DFT results

Task: estimate the r²SCAN with HSE06 band edges result for K on the Ba site in Ba5O9Pt2 (P321) (site 2d at 1/3 2/3 0.25) (remark: further charges may be stable; Its formation energy is below zero at every Fermi level, so either the crystal takes up this defect in bulk, or a competing phase that would limit it isn't listed).
Answer: number of singly occupied orbitals in the 0 charge state 1 and number of singly occupied orbitals in the -1 charge state 0.00

Q: What does r²SCAN with HSE06 band edges give for Se on the Zn site in SeZn?
A: The number of singly occupied orbitals in the +2 charge state is 0.00, the number of singly occupied orbitals in the +1 charge state is 1, the number of singly occupied orbitals in the 0 charge state is 0.00, the number of singly occupied orbitals in the -1 charge state is 1 and the number of singly occupied orbitals in the -2 charge state is 0.00.

Q: What does r²SCAN with HSE06 band edges give for a vacancy on the Sb sublattice in Al3Ge2O14SbSr3 (P321) (remark: further charges may be stable)?
A: The number of singly occupied orbitals in the +3 charge state is 0.00, the number of singly occupied orbitals in the +2 charge state is 1, the number of singly occupied orbitals in the +1 charge state is 0.00, the number of singly occupied orbitals in the 0 charge state is 1, the number of singly occupied orbitals in the -1 charge state is 0.00 and the number of singly occupied orbitals in the -4 charge state is 1.

Task: estimate the r²SCAN with HSE06 band edges result for As vacancy in BaZn2(AsO4)2 (P21/c) (site 4e at 0.06 0.09 0.74).
Answer: number of singly occupied orbitals in the -3 charge state 0.00

Q: What does r²SCAN with HSE06 band edges give for P on Sn's site in MgSnP2 (I-42d) (remark: further charges may be stable)?
A: The number of singly occupied orbitals in the +1 charge state is 0.00 and the number of singly occupied orbitals in the 0 charge state is 1.

Task: estimate the r²SCAN with HSE06 band edges result for Si on the As site in As4Mg (P41212) (site 8b at 0.07 0.68 0.8).
Answer: number of singly occupied orbitals in the +1 charge state 0.00, number of singly occupied orbitals in the 0 charge state 1 and number of singly occupied orbitals in the -1 charge state 0.00

Task: estimate the r²SCAN with HSE06 band edges result for the Au self-interstitial in Au2O4Sr (I41/a).
Answer: number of singly occupied orbitals in the +1 charge state 0.00, number of singly occupied orbitals in the 0 charge state 1 and number of singly occupied orbitals in the -1 charge state 2

Q: What does r²SCAN+rVV10 with HSE06 band edges give for P on S's site in HfS3 (Cmcm) (site 8g at 0.2 0.91 0.25) (remark: further charges may be stable)?
A: The number of singly occupied orbitals in the +3 charge state is 0.00, the number of singly occupied orbitals in the +1 charge state is 0.00, the number of singly occupied orbitals in the 0 charge state is 1 and the number of singly occupied orbitals in the -1 charge state is 0.00.